Q: What does MACE-MPA-0 (machine-learned potential) give for CuHg2InSe4 (Cm)?
A: The heat of formation is -0.31 eV per atom.

Task: estimate the DFT (PBEsol) result for the W-Mo compound W$_{5}$Mo$_{4}$ (I4/mmm, No. 139) (at p = 5 GPa).
Answer: lowest optical-branch frequency at the BZ center (negative for an imaginary mode) 122.3 1/cm

Task: estimate the DFT (r2SCAN) result for V4AgAlC2 (P-6m2).
Answer: ρ$_{ab}$ (phonon-limited, 300 K) 25.62 μΩ·cm, e-ph resistivity at room temperature (I ∥ c) 82.25 μΩ·cm, electron-phonon mass enhancement parameter λ 0.311 and electron MFP at room temperature 5.547 nm

Q: What does r2SCAN+rVV10 give for In$_{2}$Ga$_{2}$PSb$_{3}$ (P3m1, No. 156) (+0.8% [0001] uniaxial strain)?
A: The strain energy is 0.628 meV/atom and the σ (uniaxial, tension positive) is 0.850 GPa.

Task: estimate the PET-MAD-S 1.6+D3(BJ) (machine-learned potential) result for HfTiGe$_{2}$C$_{4}$ (P3m1, No. 156).
Answer: heat of formation 0.11 eV per atom

Task: estimate the DFT (PBEsol) result for ZnBe$_{4}$SSe$_{4}$ (I$\bar{4}$m2, No. 119).
Answer: theoretical energy band gap 2.27 eV

Task: estimate the HISS result for the Ta-W-Mo compound TaW$_{3}$Mo$_{4}$ (Pmmm, No. 47) (+1.5% (100) biaxial strain) (remark: doubtful).
Answer: strain energy 13.93 meV/atom

Q: What does SevenNet-l3i5+D3(BJ) (machine-learned potential) give for ZrPtO4 (I41md)?
A: The single-crystal elastic constant C44 is 63.50 GPa, the Hill-averaged Poisson ratio is 0.382, the longitudinal sound velocity v$_{l}$ (polycrystalline) is 6.056 km/s, the isotropic aggregate V$_{S}$ is 2.643 km/s and the Debye temperature from elastic constants is 385.4 K.

Task: estimate the r2SCAN+D3(BJ)-ATM result for beryllium lithium vanadium oxide (BeLiVO$_{4}$) (I$\bar{4}$, No. 82) ((100) plane strained biaxially by +2.25%, remaining dimensions unchanged).
Answer: orientationally averaged electronic relative permittivity ε$_{r}$,∞ 3.282 and zero-frequency electronic refractive index (directional average) 1.812

Q: What does PET-OMAD-S (machine-learned potential) give for chromium germanide (Cr$_{3}$Ge) (Pm$\bar{3}$n, No. 223) (-2% (001) biaxial strain)?
A: The strain energy is 15.28 meV/atom and the average of the two in-plane principal stresses (tension taken as positive) is -10.91 GPa.

Q: What does DFT (LDA) give for Ga$_{2}$BiSbO$_{8}$ (Immm, No. 71)?
A: The heat of formation is -1.79 eV per atom.

Q: What does rVV10 give for AlSiTe$_{3}$ (C2/m, No. 12) (+1% (001) biaxial strain)?
A: The strain energy is 2.022 meV/atom and the average of the two in-plane principal stresses (tension taken as positive) is 1.056 GPa.

Task: estimate the DFT (r2SCAN) result for gamma-LiBO$_{2}$.
Answer: directionally averaged lattice thermal conductivity κ$_{L}$ at room temperature 31.85 W/(m K), 300 K lattice thermal conductivity (LTC) transverse to the c axis 31.18 W/(m K), phonon thermal conductivity along the c-axis at room temperature 33.18 W/(m K) and κ$_{l}$,avg (300 K, no isotope scattering) 32.82 W/(m K)

Task: estimate the DFT (LDA) result for GaTeI (P$\bar{1}$, No. 2).
Answer: atomic volume 33.2 Å^3/atom

Q: What does rVV10 give for 1T-SiTe2 (P-3m1)?
A: The atomic volume is 28.7 Å^3/atom.

Q: What does HSEsol give for TaSiTe (P4/nmm)?
A: The theoretical energy band gap is 0.00 eV.

Task: estimate the DFT (r2SCAN) result for Al3GaC2O2 (Fmm2) (-1.6% uniaxial strain along [010]).
Answer: ε$_{s}$ 11.7

Q: What does MACE-MPA-0 (machine-learned potential) give for the La-Co-Zn-Ga compound LaCoZnGa$_{2}$ (I$\bar{4}$m2, No. 119)?
A: The atomic volume is 18.8 Å^3/atom.

Q: What does DFT (LDA) give for Mn3Pb (Cmcm)?
A: The net spin moment is 1.10 μ_B/atom.

Task: estimate the SG4 result for magnesium mercury sulfide (MgHgS$_{2}$) (C2/m, No. 12).
Answer: atomic volume 21.3 Å^3/atom

Task: estimate the DFT (PBEsol) result for vanadium sulfide (VS) (Pnma, No. 62) (-1% (001) biaxial strain).
Answer: longest center-to-vertex distance in the S coordination polyhedron 2.472 Å and out-of-plane strain normal to (001) 0.886 %

Task: estimate the hybrid DFT (HSE06) result for Ag$_{2}$CaSiTe$_{4}$ (I$\bar{4}$2m, No. 121).
Answer: theoretical min. direct gap 2.052 eV and hole effective mass (harmonic mean over directions) 0.444 m_e

Task: estimate the DFT (r2SCAN) result for LiGaSiSe$_{4}$ (I$\bar{4}$, No. 82).
Answer: atomic volume 24.9 Å^3/atom

Q: What does RPA@r2SCAN give for the W-Mo-Al compound WMoAl$_{2}$ (Cmmm, No. 65)?
A: The heat of formation is 0.02 eV per atom.